Computed values

Task: estimate the PBE+D3(BJ) result for WMoS$_{2}$Se$_{2}$ (space group P$\bar{6}$m2) (+3% biaxial strain in the (0001) plane, other dimensions held).
Answer: energy difference ΔE with respect to the unstrained lattice 25.09 meV atom⁻¹ and average in-plane stress (σ$_{xx}$ + σ$_{yy}$)/2 (tensile > 0) 6.972 GPa

Task: estimate the MACE-MPA-0+D3(BJ) (machine-learned potential) result for Cs3AgO (space group P63/mmc) (-1% biaxial strain in the (10-10) plane).
Answer: energy difference ΔE with respect to the unstrained lattice 0.704 meV atom⁻¹ and average in-plane stress (σ$_{xx}$ + σ$_{yy}$)/2 (tensile > 0) -0.303 GPa